[RPBE on rescaled rev-vdW-DF2 geometries] Sb in place of one Si atom 3.0 Å below the Co/Si-terminated CoSi(100) surface (remark: the same calculation in rev-vdW-DF2 missed its lab check on pure metals): segregation energy relative to the equivalent site 4.4 Å below the surface (negative if this site is favored) = -0.16 eV
[DFT-r2SCAN] CdTe (cadmium telluride) in No. 216, N substituting for Te at the (111) coherent twin boundary, ortho-twin, in the -1 charge state (remark: not checked against measurements): dopant segregation energy at the site closest to the fault plane, taken from the side of the polar fault with the lower dopant energy, negative values meaning segregation is favored = 0.018 eV, dopant segregation energy at the most favorable site near the fault, taken from the side of the polar fault with the lower dopant energy, negative values meaning segregation is favored = 0.009 eV
[PBEsol on r²SCAN geometries] ZnSe (zinc selenide) in No. 216, N substituting for Se at the (111) coherent twin boundary, ortho-twin, in the -1 charge state (remark: not checked against measurements): dopant segregation energy at the site closest to the fault plane, taken from the side of the polar fault with the lower dopant energy, negative values meaning segregation is favored = 0.025 eV, dopant segregation energy at the most favorable site near the fault, taken from the side of the polar fault with the lower dopant energy, negative values meaning segregation is favored = 0.007 eV
[HSE06 on r²SCAN geometries (VASP)] SiC (silicon carbide) in No. 186, P_C substitutional defect at a (0001) double Shockley SF (DSSF) with (6,2) stacking, 4H polytype, Zhdanov notation read towards the Si face, charge state +1 (remark: not checked against measurements; uncertain by about 0.01 eV from the potential step across the fault): energy change on moving the guest from a bulk cubic site on its lower-energy side of the polar fault to the site nearest the fault plane (negative if bound) = 0.172 eV, energy change on moving the guest from a bulk cubic site on its lower-energy side of the polar fault to the lowest-energy site near the fault (negative if bound) = 0.006 eV